DFT results

cubic O6Pb2SbY (Fm-3m, No. 225) was studied in HSE06, where its calculated smallest direct gap equals 3.61 eV. Within PBEsol, monoclinic GeO4Ti (P2/c, No. 13) is found to have a calculated smallest direct gap of 2.54 eV. monoclinic Na2OSiTe2 (P21, No. 4) was studied in r2SCAN, where its calculated smallest direct gap equals 2.94 eV. cubic RuTeTi (F-43m, No. 216) was studied in HSE06, where its calculated smallest direct gap equals 1.96 eV. Within r2SCAN, orthorhombic BiCs2H (Pnma, No. 62) is found to have a calculated smallest direct gap of 1.07 eV. orthorhombic F2O3Te2 (Pmn21, No. 31) was studied in r2SCAN+D4, where its calculated smallest direct gap equals 4.06 eV. rhombohedral PbPtS (R3, No. 146) was studied in HSE06, where its calculated smallest direct gap equals 0.69 eV and its density equals 11.91 g/cm³. KAu3S2 (P-3m1) was studied in HSE06, where its calculated smallest direct gap equals 2.76 eV. Within r2SCAN+rVV10, trigonal F3PS (P-3m1, No. 164) is found to have a calculated smallest direct gap of 5.48 eV. Within HSE06, monoclinic AuBiO2 (P21/m, No. 11) is found to have a calculated smallest direct gap of 2.45 eV. Within HSE06, orthorhombic IrSbSe (Pmn21, No. 31) is found to have a calculated smallest direct gap of 2.10 eV. orthorhombic ClLuSe (Pmmn, No. 59) was studied in HSE06, where its calculated smallest direct gap equals 3.14 eV. BaGe2 (Pnma) was studied in HSE06, where its calculated smallest direct gap equals 1.06 eV. Experimentally, BaGe2 (Pnma) has a band gap of 1.0 eV (orthorhombic). Within r2SCAN, rhombohedral CsO6TaW (R3m, No. 160) is found to have a calculated smallest direct gap of 2.92 eV. cubic ClH3K4 (Pm-3m, No. 221) was studied in HSE06+D3, where its calculated smallest direct gap equals 4.42 eV, its density equals 1.63 g/cm³ and its decomposition energy (negative if stable) equals 47 meV/atom. Within HSE06, tetragonal Al2CF2 (I-4m2, No. 119) is found to have a calculated smallest direct gap of 3.40 eV.